NiZnGe (#139); r2SCAN; abs. cross section per particle volume (small sphere in water, 400–700 nm): 20 μm²/μm³; abs. cross section per particle volume (small sphere in water, 700–1350 nm): 5.9 μm²/μm³
Pd9InBi2 (#123); r2SCAN; abs. cross section per particle volume (small sphere in water, 400–700 nm): 12 μm²/μm³; abs. cross section per particle volume (small sphere in water, 700–1350 nm): 2.9 μm²/μm³